compound  symmetry  case  functional  remark  result
La3Y2Au3  Immm  -  optPBE-vdW  -  density of states within about 0.2 eV of the Fermi level 1.024 states/eV per atom
Sc<sub>2</sub>MoMn  P4mm, tetragonal  (110) facet, 8.5 Å thick layer  HSE06 hybrid DFT  -  density of states within about 0.2 eV of the Fermi level 0.459 states/eV per atom
Au<sub>3</sub>CuIn  P2<sub>1</sub>/c, monoclinic  (110) facet, 8.7 Å thick layer  r2SCAN meta-GGA  -  density of states within about 0.2 eV of the Fermi level 0.304 states/eV per atom
Sr<sub>2</sub>YS<sub>3</sub>  P-3m1, trigonal  -  HSE06 hybrid DFT  -  density of states within about 0.2 eV of the Fermi level 0.221 states/eV per atom
MoNi2  I4/mmm  (001) surface, 10.7 Å film  r2SCAN meta-GGA  -  density of states within about 0.2 eV of the Fermi level 0.994 states/eV per atom
TiPtPdAu  I-4m2, tetragonal  (100) facet, 3.9 Å thick layer  r2SCAN+SOC  -  density of states within about 0.2 eV of the Fermi level 0.860 states/eV per atom
La2NiSb  Pnma  (010) surface, 11.2 Å film  r2SCAN+rVV10  -  density of states within about 0.2 eV of the Fermi level 0.795 states/eV per atom
AuSn<sub>5</sub>Sb<sub>4</sub>  I4/mmm, tetragonal  (100) facet, 6.4 Å thick layer  optB88-vdW  doubtful  density of states within about 0.2 eV of the Fermi level 0.472 states/eV per atom
SrGa<sub>5</sub>  P6/mmm, hexagonal  -  optPBE-vdW  -  density of states within about 0.2 eV of the Fermi level 0.439 states/eV per atom
ordered Ba<sub>0.75</sub>Sr<sub>0.25</sub>  Cmcm, orthorhombic  (001) facet, 13.7 Å thick layer  HSE06 hybrid DFT  -  density of states within about 0.2 eV of the Fermi level 1.113 states/eV per atom
La2PdAl6  P-3m1  -  r2SCAN+SOC  -  density of states within about 0.2 eV of the Fermi level 0.556 states/eV per atom
VMnCoSi  F-43m, cubic  (110) facet, 5.9 Å thick layer  DFT (PBEsol)  -  density of states within about 0.2 eV of the Fermi level 0.874 states/eV per atom; spin polarisation near the Fermi level -9.26 %; largest spin moment on one atom 0.637 μB
Mg<sub>2</sub>Zn<sub>2</sub>Al  -  (100) slab, ca. 13 Å thick, in the ordered crystal's own setting, outermost Mg sites occupied by Ca  HISS  -  density of states within about 0.2 eV of the Fermi level 0.344 states/eV per atom
Pd<sub>2</sub>UGe<sub>2</sub>  I4/mmm, tetragonal  (100)-oriented surface, film 8.2 angstroms in thickness  DFT (PBEsol)  not the ground state  density of states within about 0.2 eV of the Fermi level 1.845 states/eV per atom; spin polarisation near the Fermi level 60.01 %
Hf<sub>2</sub>NbMoC<sub>4</sub>  R3m, rhombohedral  -  r2SCAN-L  -  density of states within about 0.2 eV of the Fermi level 0.324 states/eV per atom
Mg<sub>3</sub>IrAu<sub>2</sub>  P4/mmm, tetragonal  (110) facet, 4.4 Å thick layer  optB86b-vdW  -  density of states within about 0.2 eV of the Fermi level 0.673 states/eV per atom